Computed values

formula & symmetry & functional & remark & excess enthalpy over a mechanical mixture of Pnma YGaO$_{3}$ and Pnma YAlO$_{3}$ [meV/atom] \\
\hline
ordered YAl$_{0.5}$Ga$_{0.5}$O$_{3}$ & P2$_{1}$/c & SCAN0 & doubtful: it includes the strain energy of another functional's geometry & 3.836 \\